First-principles data

When LaY3V4O16 (C222) is calculated with r2SCAN shifted to the HSE06 gap, the a-axis refractive index at 589 nm is 2.19, the n (E ∥ b, λ = 589 nm) is 2.01 and the index of refraction along c at a wavelength of 589 nm is 2.01.

When Ba2LaPaAs4 (P2/m) is calculated with r2SCAN+rVV10 shifted to the HSE06 gap, the principal refractive index at 589 nm (12° from a) is 3.23, the n (λ = 589 nm, E at 31° to c) is 3.26 and the n (E ∥ b, λ = 589 nm) is 3.54.

When NaLiNbBr6 (P-31c) is calculated with r2SCAN+rVV10 shifted to the HSE06 gap, the RI at 589 nm (polarization ⊥ c) is 1.97 and the index of refraction along c at a wavelength of 589 nm is 2.02.

We ran r2SCAN+rVV10 shifted to the HSE06 gap on C17H13N (C2/c) and found that its n (λ = 589 nm, E at 5° to c) is 1.62, its n (E ∥ b, λ = 589 nm) is 1.97 and its refractive index at 589 nm nearly normal to the bc plane is 2.17.

We ran r2SCAN shifted to the HSE06 gap on HgCrSeO6 (C2) and found that its n (λ = 589 nm, E at 20° to c) is 2.31, its n (E ∥ b, λ = 589 nm) is 2.57 and its principal refractive index at 589 nm (24° from a) is 2.66.

We ran r2SCAN shifted to the HSE06 gap on Ba3ErRu2O9 (P63/mmc) and found that its RI at 589 nm (polarization ⊥ c) is 2.05 and its index of refraction along c at a wavelength of 589 nm is 2.87.

We ran r2SCAN+rVV10 shifted to the HSE06 gap on AlS (aluminum monosulfide) (C2/m) and found that its principal refractive index at 589 nm (26° from a) is 2.43, its n (E ∥ b, λ = 589 nm) is 2.60 and its n (λ = 589 nm, E at 43° to c) is 2.75.

When C10H13NOS (P-1) is calculated with r2SCAN+rVV10 shifted to the HSE06 gap, the refractive index at 589 nm for light polarized at 45° to b is 1.57, the refractive index at 589 nm in another direction 45° from the b axis is 1.84 and the n (λ = 589 nm, E at 44° to c) is 2.13.

We ran r2SCAN+U shifted to the HSE06 gap on KVPO4·H2O (Pmn21) and found that its a-axis refractive index at 589 nm is 1.65, its n (E ∥ b, λ = 589 nm) is 1.64 and its index of refraction along c at a wavelength of 589 nm is 1.67.

We ran r2SCAN+rVV10 shifted to the HSE06 gap on Rb2La2TiS6 (C2/m) and found that its n(589 nm, E ⊥ ab) is 2.31, its a-axis refractive index at 589 nm is 2.62 and its n (E ∥ b, λ = 589 nm) is 2.65.

When BaAg2SiTe2Se2 (Fmm2) is calculated with r2SCAN+rVV10 shifted to the HSE06 gap, the a-axis refractive index at 589 nm is 3.06, the n (E ∥ b, λ = 589 nm) is 3.23 and the index of refraction along c at a wavelength of 589 nm is 2.84.

When NaMg3(HPO4)2(PO4) (C2/c) is calculated with r2SCAN shifted to the HSE06 gap, the refractive index at 589 nm for light polarized nearly perpendicular to the ab plane is 1.59, the principal refractive index at 589 nm (7° from a) is 1.59 and the n (E ∥ b, λ = 589 nm) is 1.63.